SnVPtS6 (Cm, monoclinic); r2SCAN+D3(BJ); mean distance from Pt to its 6 nearest neighbours: 2.400 Å; mean distance from V to its 6 nearest neighbours: 2.412 Å
ZnGa8Al2 (P4/mmm), neutral Al vacancy, 33-atom cell, from the pure elements; PET-MAD-S 1.6 (machine-learned potential); formation energy: -0.1 eV
Cs2NpBr6 (Fm-3m, cubic); PBEsol+U+D3(BJ); magnetic moment: 0.3 μB/atom
Ti2Si3Nb2C7 (Cm), W substituting for Nb (site 2 of 2), 1 in 6; SG4; density of states within about 0.4 eV of the Fermi level: 0.311 states/eV per atom